Compound  Symmetry  System  Functional  Ionization energy [eV]
Cu2NiMn3O8  R-3m  (01-12) surface, ending in Cu over Mn2O4, from the bulk band edges  DFT-HSE06  5.0
beta-Ca2SiO4  -  (10-1) face, top layer 2 O, then O, from the bulk band edges  DFT-r2SCAN  6.2